Simulation summary

SiO₂(101) surface (α-cristobalite) bearing 4.9 OH/nm² as single silanols, reaction Hf-O-H* + Hf(NMe2)4 → Hf-O-Hf(NMe2)3* + HNMe2 (next cycle's ligand exchange; following O-H* + HfCl4 → O-HfCl3* + HCl and then O-HfCl3* + H2O → O-HfCl2(OH)* + HCl and then O-HfCl2(OH)* + H2O → O-HfCl(OH)2* + HCl and then O-HfCl(OH)2* + H2O → O-Hf(OH)3* + HCl; the grafted Hf is bonded to one O and one OH of the surface), 1.63 nm² slab cell
functional: transition-state theory on rev-vdW-DF2//r2SCAN+rVV10
remark: r2SCAN+rVV10 missed its lab check on barriers; a lower path may exist; other bonds change too; the products lie above the transition state
common logarithm of the rate constant in s⁻¹ for the adsorbed reactant to cross the barrier at 100 °C: 11.5
common logarithm of the rate constant in s⁻¹ for the adsorbed reactant to cross the barrier at 200 °C: 11.9
common logarithm of the rate constant in s⁻¹ for the adsorbed reactant to cross the barrier at 300 °C: 12.2

H-terminated Si(111) with one H per top-layer Si atom, etch step (*Si)3SiH + HF(g) + H2O(g) → (*Si)3SiF + H2(g) + H2O(g) (HF replacing H, with H2O as the proton's relay), lateral cell area of 1.15 nm²
functional: transition-state theory on HSE06-D3(BJ)//r2SCAN+rVV10
remark: r2SCAN+rVV10 missed its lab check on barriers
lg(k/s⁻¹) at 25 °C, reactant already adsorbed: -10.1
lg(k/s⁻¹) at 250 °C, reactant already adsorbed: -1.3
lg(k/s⁻¹) at 600 °C, reactant already adsorbed: 3.2

Si(001) surface with a 2×1 surface unit cell and Cl termination, reaction Ge2H6(g) + Cl* → GeH3* + GeH3Cl(g) (exchange with a surface group; the two bonds swap partners) at a surface Ge atom next to Ge, 2.36 nm² slab cell
functional: transition-state theory on HSE06-D3(BJ)//r2SCAN+rVV10
remark: not checked against measurements
common logarithm of the rate constant in s⁻¹ for the adsorbed reactant to cross the barrier at 800 °C: 1.4